Calculated properties

compound, case, method, remark, result
wurtzite AlN co-doped with Mg (6.25% of cation sites) and Mo (2.08% of cation sites), "stress-free, one quasi-random Al44Mg3MoN48 cell", LDA, -, "κ_⊥ (static, perpendicular to c, fixed strain) 8.60; static relative permittivity ε_r along c at constant strain 10.69"
Lu-doped wurtzite AlN with Lu on 8.33% of cation sites, "(0001) film at -3% biaxial strain, one quasi-random Al44Lu4N48 cell", PBEsol, not checked against measurements, "κ_⊥ (static, perpendicular to c, fixed strain) 8.36; static relative permittivity ε_r along c at constant strain 9.83"
wurtzite AlN co-doped with In (4.17% of cation sites) and Lu (4.17% of cation sites), "stress-free, one quasi-random Al44In2Lu2N48 cell", PBEsol, -, "κ_⊥ (static, perpendicular to c, fixed strain) 8.65; static relative permittivity ε_r along c at constant strain 10.34"
wurtzite AlN with Ca on 4.17% of the cation sites and Hf on 4.17% of the cation sites, "stress-free, one quasi-random Al44Ca2Hf2N48 cell", HSE06, -, "κ_⊥ (static, perpendicular to c, fixed strain) 8.13; static relative permittivity ε_r along c at constant strain 10.11"
wurtzite AlN co-doped with Ga (8.33% of cation sites) and Y (8.33% of cation sites), "stress-free, one quasi-random Al40Ga4Y4N48 cell", r2SCAN, -, "κ_⊥ (static, perpendicular to c, fixed strain) 8.68; static relative permittivity ε_r along c at constant strain 10.20"
wurtzite AlN co-doped with Mg (16.7% of cation sites) and Zr (16.7% of cation sites), "(0001) film at -3% biaxial strain, one quasi-random Al32Mg8Zr8N48 cell", PBEsol, not checked against measurements, "κ_⊥ (static, perpendicular to c, fixed strain) 9.97; static relative permittivity ε_r along c at constant strain 12.39"
wurtzite ZnO co-doped with Li (4.17% of cation sites) and Al (4.17% of cation sites), "stress-free, one quasi-random Zn44Li2Al2O48 cell", PBEsol, not checked against measurements, "κ_⊥ (static, perpendicular to c, fixed strain) 9.61; static relative permittivity ε_r along c at constant strain 10.49"
Zn-doped wurtzite BeO with Zn on 8.33% of cation sites, "stress-free, one quasi-random Be44Zn4O48 cell", HSE06, not checked against measurements, "κ_⊥ (static, perpendicular to c, fixed strain) 7.07; static relative permittivity ε_r along c at constant strain 7.91; ε_∞,⊥ 3.01; high-frequency dielectric constant parallel to the c axis 3.06"
B-doped wurtzite Al0.67Sc0.33N with B on 16.7% of cation sites, "(0001) film at -1% biaxial strain, one quasi-random Al24Sc16B8N48 cell", LDA, not checked against measurements, "κ_⊥ (static, perpendicular to c, fixed strain) 11.72; static relative permittivity ε_r along c at constant strain 16.80"
wurtzite GaN co-doped with Mg (4.17% of cation sites) and Nb (2.08% of cation sites), "stress-free, one quasi-random Ga45Mg2NbN48 cell", PBEsol, not checked against measurements, "κ_⊥ (static, perpendicular to c, fixed strain) 10.43; static relative permittivity ε_r along c at constant strain 11.74"
wurtzite Al0.67Sc0.33N with Ga on 8.33% of the cation sites, "stress-free, one quasi-random Al28Sc16Ga4N48 cell", r2SCAN, -, "κ_⊥ (static, perpendicular to c, fixed strain) 9.62; static relative permittivity ε_r along c at constant strain 13.04"
B-doped wurtzite GaN with B on 16.7% of cation sites, "(0001) film at -1% biaxial strain, one quasi-random Ga40B8N48 cell", r²SCAN+rVV10, not checked against measurements, "κ_⊥ (static, perpendicular to c, fixed strain) 9.57; static relative permittivity ε_r along c at constant strain 11.56"
wurtzite GaN co-doped with Mg (8.33% of cation sites) and Zr (8.33% of cation sites), "(0001) film at 0% biaxial strain, one quasi-random Ga40Mg4Zr4N48 cell", r2SCAN, not checked against measurements, "κ_⊥ (static, perpendicular to c, fixed strain) 10.22; static relative permittivity ε_r along c at constant strain 12.40"
In-doped wurtzite GaN with In on 33.3% of cation sites, "(0001) film at -3% biaxial strain, one quasi-random Ga32In16N48 cell", r²SCAN+rVV10, not checked against measurements, "κ_⊥ (static, perpendicular to c, fixed strain) 9.98; static relative permittivity ε_r along c at constant strain 11.40"
wurtzite Al0.75Sc0.25N with Zn on 6.25% of the cation sites and compensating vacancies on 2.08% of the N sites, "stress-free, one quasi-random Al33Sc12Zn3N47 cell", LDA, -, "κ_⊥ (static, perpendicular to c, fixed strain) 9.56; static relative permittivity ε_r along c at constant strain 12.29"
wurtzite Al0.75Sc0.25N co-doped with Ca (2.08% of cation sites) and Si (2.08% of cation sites), "stress-free, one quasi-random Al34Sc12SiCaN48 cell", r2SCAN, -, "κ_⊥ (static, perpendicular to c, fixed strain) 9.22; static relative permittivity ε_r along c at constant strain 12.06"